{"compound": "In2S2Te", "space_group": "I41md, #109", "method": "GGA-PBEsol", "C44 [GPa]": 11.64, "ω_max(Γ) of the simulation cell [cm^-1]": 335.3, "Hill-averaged Poisson ratio": 0.235, "longitudinal sound speed in the polycrystalline material [km/s]": 2.605, "polycrystalline transverse sound velocity [km/s]": 1.534, "Debye temperature from elastic wave velocities [K]": 160.9}